DFT results

| crystal | space group | functional | volume [Å^3/atom] |
|---|---|---|---|
| AlAcSr2O5 | I4/mcm, #140 | r2SCAN meta-GGA | 14.4 |